Computed values

According to DD-PBE0 on HSE06 geometries, F on O's site next to W on Hf's site in HfZrO4 (Pc) (polar orthorhombic phase, Hf and Zr in alternate (001) planes, charge +1, spin 1, on the O site with 2 Hf and 1 Zr at a mean 2.11 Å, about C1 symmetry, nucleus: O with 1 W at 2.07 Å, 2 Zr at 2.14 to 2.26 Å and 1 Hf at 2.24 Å, 2.07 Å from the atom with the most spin) has an isotropic hyperfine parameter a for ¹⁷O of 0.10 MHz, an electron–nuclear dipolar coupling constant T for ¹⁷O (A∥ = A_iso + 2T) of 2.80 MHz, an oxygen-17 quadrupole coupling constant (QCC) of -2.53 MHz and a local spin population from Voronoi analysis of 0.065 electrons.